Simulation summary

HISS gives V_N defect in the interface region of SiO$_2$ on GaN(1-100) (1.7 Å inside the GaN layer from interface no. 1, 4-fold Ga coordination) (remark: one site in one model; the defect moves or rebonds away from this site; includes a wider rearrangement of the stack; the same calculation in HSE06 missed its lab check) a (+1/-1) charge transition level above the VBM of GaN of 3.99 eV.